Computed values

CaMg2Sr7Zn6 in Fmm2, No. 42; WC (remark: doubtful: it includes the strain energy of another functional's geometry); mixing enthalpy with respect to I4/mmm Sr4MgZn3 and I4/mmm Ca4MgZn3 3.768 meV atom⁻¹